Computed values

1. tetragonal MnFe4Co2Ni (I4/mmm): HSE06 calculated bandgap energy 0.00 eV
2. orthorhombic PbSi5 (Fmm2): MACE-MPA-0 (machine-learned potential) G_VRH 15.33 GPa, aggregate Young's modulus Y (VRH) 42.03 GPa, Poisson's ratio from the Hill-averaged bulk and shear moduli 0.371, longitudinal sound speed in the polycrystalline material 4.401 km/s, speed of sound (shear waves, polycrystal) 1.996 km/s, Debye temperature ΘD from the average sound velocity 229.1 K
3. cubic Ti3Ir (Fm-3m): HSE06 (remark: not the ground state) formation energy -0.71 eV per atom
4. orthorhombic ZrPdSi (Pnma), +1.5% (001) biaxial strain: PBEsol strain energy Es 7.123 meV atom⁻¹, mean in-plane stress (negative in compression) 4.630 GPa
5. tetragonal MgPd5Al4 (P4/mmm): SevenNet-0 (machine-learned potential) bulk modulus 139 GPa
6. tetragonal Hf4NbN4 (I4/m): revTPSS calculated bandgap energy 0.00 eV
7. trigonal Sr2CdZnO2Te2 (P3m1): MACE-MPA-0 (machine-learned potential) elastic modulus C44 15.56 GPa, Poisson's ratio from the Hill-averaged bulk and shear moduli 0.289, longitudinal sound speed in the polycrystalline material 3.450 km/s, speed of sound (shear waves, polycrystal) 1.878 km/s, Debye temperature ΘD from the average sound velocity 212.1 K
8. monoclinic SnCo2SeS2 (C2/m): r2SCAN+rVV10 formation energy -0.40 eV per atom
9. trigonal SrCoPdO6 (P-31m), uniaxially strained by +1% along [0001]: r2SCAN (remark: doubtful: a missing or small moment may come from starting with too little spin, or none) magnetization M 0.23 μB per atom
10. tetragonal YBa2Ag3O6 (P4/mmm), under an applied pressure of 4 GPa: r2SCAN density of states within about 0.4 eV of the Fermi energy 0.105 states/eV per atom
11. tetragonal Sc6AlGaO (P4/nmm): PBEsol formation energy -0.99 eV per atom
12. triclinic C4H12Br6O4Ta2 (P-1), -1.5% (001) biaxial strain: DD-RSH-CAM calculated min. direct gap 5.072 eV
13. rhombohedral CaFeBi2O6 (R3): PBEsol maximum local spin moment 1.614 μB
14. monoclinic Pb3SnS4 (C2/c), -1.5% [001] uniaxial strain, lateral dimensions fixed: r2SCAN strain energy Es 2.002 meV atom⁻¹, uniaxial stress (tension positive) -1.566 GPa
15. Ti5FeSn2O (Cm): r2SCAN average first-shell bond length around the Fe site 2.202 Å
16. tetragonal Ba2CdSe2F2 (P-4m2): r2SCAN volume per atom 25.1 Å3/atom